First-principles data

DFT-r2SCAN run on Sn (tin) (space group No. 63), (001) in-plane biaxial strain of -3% finished: electronic DOS in a window of about ±0.4 eV centered on the Fermi energy = 0.060 states/eV per atom, strain energy Es = 19.68 meV/atom, average in-plane normal stress (+ tensile, − compressive) = -2.820 GPa
DFT-PBEsol run on CoAg (space group No. 166), FM state finished: electronic DOS in a window of about ±0.4 eV centered on the Fermi energy = 1.140 states/eV per atom, spin polarization around the Fermi energy = -74.20 %, highest spin moment of any atom = 1.756 μB
DFT-r2SCAN run on Cd2InSn (space group P21/m), on the lattice of Ag2InSn finished: electronic DOS in a window of about ±0.4 eV centered on the Fermi energy = 0.360 states/eV per atom
AM05 run on MgMnPd2 (space group No. 166) finished: electronic DOS in a window of about ±0.4 eV centered on the Fermi energy = 0.492 states/eV per atom, highest spin moment of any atom = 3.847 μB
DFT-PBEsol run on MnPd4CuGa2 (space group No. 123), at 3 gigapascals finished: electronic DOS in a window of about ±0.4 eV centered on the Fermi energy = 0.402 states/eV per atom, highest spin moment of any atom = 3.680 μB
WC run on ScNi2Si3 (space group No. 139) finished: electronic DOS in a window of about ±0.4 eV centered on the Fermi energy = 0.480 states/eV per atom
GW (G₀W₀@PBE) run on Co2AlSi (space group No. 225), FM state finished: electronic DOS in a window of about ±0.4 eV centered on the Fermi energy = 0.400 states/eV per atom, spin polarization around the Fermi energy = 68.11 %
DFT-PBEsol run on TaNbW2Ru4Co8 (space group No. 107) finished: electronic DOS in a window of about ±0.4 eV centered on the Fermi energy = 0.929 states/eV per atom
rVV10 run on Cu3Nb2S8 (space group No. 164), constrained to the Pd3Nb2S8 lattice finished: electronic DOS in a window of about ±0.4 eV centered on the Fermi energy = 0.494 states/eV per atom, spin polarization around the Fermi energy = 2.15 %, highest spin moment of any atom = 0.195 μB
MS-PBEl run on γ-Ti3O5 (space group C2/c) (remark: doubtful: the average over energy may be far from the value at the Fermi level itself, and can even change the other way) finished: electronic DOS in a window of about ±0.4 eV centered on the Fermi energy = 0.629 states/eV per atom
r2SCAN+D3(BJ) run on HfVSn2S8 (space group No. 156), spin polarisation off finished: electronic DOS in a window of about ±0.4 eV centered on the Fermi energy = 0.339 states/eV per atom
DFT-HSE06 run on MgLu2B6 (space group No. 194) finished: electronic DOS in a window of about ±0.4 eV centered on the Fermi energy = 0.197 states/eV per atom
LDA (VWN) run on Cr2ZrTiN4 (space group C2/m), spins up-up-down finished: electronic DOS in a window of about ±0.4 eV centered on the Fermi energy = 0.626 states/eV per atom, spin polarization around the Fermi energy = -2.24 %, highest spin moment of any atom = 1.898 μB, magnetic energy difference ΔE vs. the FM-start calculation = 126.5 meV per Cr atom
r2SCAN-L run on Zn3CdHfO6 (space group No. 160) finished: electronic DOS in a window of about ±0.4 eV centered on the Fermi energy = 0.271 states/eV per atom
N12 run on MgNi8 (space group No. 139), spin polarisation off finished: electronic DOS in a window of about ±0.4 eV centered on the Fermi energy = 1.990 states/eV per atom
DFT-r2SCAN run on Ba6Cr3O14 (space group P3), on the lattice of Ba6Mo3O14 finished: electronic DOS in a window of about ±0.4 eV centered on the Fermi energy = 0.384 states/eV per atom, spin polarization around the Fermi energy = 89.33 %, highest spin moment of any atom = 1.531 μB
DFT (LDA) run on Fe2Pt5Zn (space group No. 139), spin polarisation off finished: electronic DOS in a window of about ±0.4 eV centered on the Fermi energy = 1.422 states/eV per atom
DFT-PBEsol run on Fe14CoPb (space group No. 65) finished: electronic DOS in a window of about ±0.4 eV centered on the Fermi energy = 0.912 states/eV per atom, spin polarization around the Fermi energy = -3.87 %, highest spin moment of any atom = 2.377 μB
DFT-PBEsol run on MgCd3Ta2Pd18 (space group I4mm) finished: electronic DOS in a window of about ±0.4 eV centered on the Fermi energy = 0.708 states/eV per atom
BEEF-vdW run on LuCu2O4 (space group No. 88) finished: electronic DOS in a window of about ±0.4 eV centered on the Fermi energy = 0.363 states/eV per atom, spin polarization around the Fermi energy = 37.81 %, highest spin moment of any atom = 0.254 μB
SOGGA run on IrGe (space group No. 62) finished: electronic DOS in a window of about ±0.4 eV centered on the Fermi energy = 0.535 states/eV per atom
r2SCAN+rVV10 run on Co2Cu5Ni5 (space group No. 12) finished: electronic DOS in a window of about ±0.4 eV centered on the Fermi energy = 0.842 states/eV per atom, spin polarization around the Fermi energy = -60.29 %, highest spin moment of any atom = 2.047 μB
DFT-HSE06 run on Ti2Si2MoC5 (space group No. 156), P3m1-ordered, unlike-pair fraction 25% finished: electronic DOS in a window of about ±0.4 eV centered on the Fermi energy = 0.240 states/eV per atom
DFT-r2SCAN run on UPt4B (space group No. 191), +1.5% biaxial (11-20) strain at constant perpendicular cell length (remark: doubtful: the cells may be in different spin or electronic states, so their differences needn't come from the stated change) finished: electronic DOS in a window of about ±0.4 eV centered on the Fermi energy = 0.634 states/eV per atom, spin polarization around the Fermi energy = 52.42 %, highest spin moment of any atom = 2.554 μB, strain energy Es = -6.865 meV/atom
DFT-PBEsol run on Sn3Bi2Se3Te3 (space group No. 12), (010) in-plane biaxial strain of +2% finished: electronic DOS in a window of about ±0.4 eV centered on the Fermi energy = 0.314 states/eV per atom, strain energy Es = 7.774 meV/atom, average in-plane normal stress (+ tensile, − compressive) = 2.026 GPa
r2SCAN-L run on Sc2Hf5ZrN8 (space group No. 139) finished: electronic DOS in a window of about ±0.4 eV centered on the Fermi energy = 0.288 states/eV per atom
r2SCAN+rVV10 run on Ba4Mo2SO7 (space group No. 12) finished: electronic DOS in a window of about ±0.4 eV centered on the Fermi energy = 0.382 states/eV per atom
HSE06+D3(BJ) run on HfZr3STe7 (space group No. 156) finished: electronic DOS in a window of about ±0.4 eV centered on the Fermi energy = 0.163 states/eV per atom
AM05 run on Y5HfN6 (space group No. 12), at 5 gigapascals finished: electronic DOS in a window of about ±0.4 eV centered on the Fermi energy = 0.120 states/eV per atom
DFT (LDA) run on In4NP2Sb (space group No. 156), P3m1-ordered, unlike-pair fraction 40% finished: electronic DOS in a window of about ±0.4 eV centered on the Fermi energy = 0.124 states/eV per atom
TM run on RbReO3Cl (space group No. 11) finished: electronic DOS in a window of about ±0.4 eV centered on the Fermi energy = 0.245 states/eV per atom, spin polarization around the Fermi energy = -25.26 %, highest spin moment of any atom = 0.369 μB
MN15-L run on Si9C7 (space group No. 156), at 8 gigapascals finished: electronic DOS in a window of about ±0.4 eV centered on the Fermi energy = 0.153 states/eV per atom